The (112̄0) surface of HfSiC₂ (space group P3m1) (8.4 Å thick film) was studied in WC (remark: doubtful: it includes the strain energy of another functional's geometry), where its surface energy γ equals 1.63 J/m^2.

Within r²SCAN, the (010) surface of ZnSiPAs (space group Cc) (11.6 Å thick film) is found to have a surface energy γ of 0.87 J/m^2.

Within r2SCAN+D4, the (11-20) surface of Cd3S2Se (space group P-3m1) (7.7 Å film) (remark: doubtful: it includes the strain energy of another functional's geometry) is found to have a surface energy γ of 0.76 J/m^2.

Within LDA, the (112̄0) surface of wurtzite aluminum phosphide (7.8 Å thick film) (remark: doubtful: it includes the strain energy of another functional's geometry) is found to have a surface energy γ of 1.03 J/m^2.

Within PET-OMAD-S (machine-learned potential), the (112̄0) surface of ordered Hg₀.₅Zn₀.₅Se₀.₅Te₀.₂₅S₀.₂₅ (space group R3m) (4.3 Å thick film) is found to have a surface energy γ of 0.18 J/m^2.

Within EAM (force field), the (100) surface of PdAu₃ intermetallic (space group C2/m) (4.7 Å thick film) is found to have a surface energy γ of 1.03 J/m^2.

Experiment gives CdO (Fm-3m) a mean surface energy of 0.5 J/m² (rough surface enthalpy from heat of dissolution of powder, heat of solution calorimetry). Within MACE-MPA-0 (machine-learned potential), the (110) surface of rock-salt cadmium oxide (8.5 Å thick film) is found to have a surface energy γ of 1.11 J/m^2.

The (112̄0) surface of yttrium scandium indium nitride YScInN₃ (space group P3m1) (6.7 Å thick film) was studied in PET-OMAD-S (machine-learned potential), where its surface energy γ equals 1.98 J/m^2.

The (001) surface of clinopyroxene MgGeO3 (space group C2/c) (5.1 Å film) was studied in PBEsol (remark: doubtful: the cells may differ in a second way, such as a distortion that only some of them made, so their differences needn't come from the stated change), where its surface energy γ equals 1.17 J/m^2.

The (100) surface of ordered Cd₀.₆Hg₀.₄Se₀.₂Te₀.₈ (space group I4̄m2) (4.6 Å thick film) was studied in PET-OMAD-S+D3(BJ) (machine-learned potential), where its surface energy γ equals 0.40 J/m^2.

Within PET-OMat-S (machine-learned potential), the (110) surface of NiCu₃ intermetallic (space group Pmmm) (4.1 Å thick film) is found to have a surface energy γ of 1.60 J/m^2.

As measured, In (phase not stated) has a mean surface energy of 0.674 J/m² (high temperature, printed temperature unit doubtful). The (0001) surface of indium (space group P6₃/mmc) (5.4 Å thick film) was studied in LDA, where its surface energy γ equals 0.48 J/m^2.